DFT (r2SCAN) run on H interstitial in amorphous In-Ga-Zn-O (In:Ga:Zn = 1:2:1), charge +1 (hydroxyl), O–Zn bond lengths 1.92 and 1.99 Å, H to next O 2.61 Å (remark: a learned potential made the glass; this method's wavenumbers just missed their lab check) finished: calculated harmonic O-H stretch frequency = 3768 cm⁻¹, oxygen–hydrogen bond length = 0.964 angstrom, Bader charge of H = 0.56 e
scalar-relativistic Hartree-Fock run on Si–Pt pair (neutral atoms, isolated), pair energy minus the sum of the isolated-atom energies, lowest state found (remark: not checked against measurements) finished: interatomic potential at 0.25 Å = 10169.7 eV, interatomic potential at 0.3 Å = 6507.6 eV, interatomic potential at 0.35 Å = 4375.8 eV, interatomic potential at 0.4 Å = 3047.6 eV, interatomic potential at 0.45 Å = 2165.9 eV, interatomic potential at 0.5 Å = 1565.6 eV
r2SCAN+rVV10 run on bare m-ZrO2(-111) with adsorbed PCl3, associative (non-dissociative) adsorption at 0.75 nm⁻² (remark: at best metastable, as a reacted form is lower in r2SCAN+rVV10) finished: q_ads (Bader, net) = 0.01 e, adsorbate-induced shift of the vacuum level = 1.37 eV
CCSD(T)//ωB97X-D3(BJ) run on gas-phase dissociative ionization e⁻ + Se(NH2)(NEtMe) → Se(NH2)⁺ + NEtMe + 2 e⁻ (remark: not checked against measurements) finished: minimum energy thermochemically required for the reaction at 0 K = 10.50 eV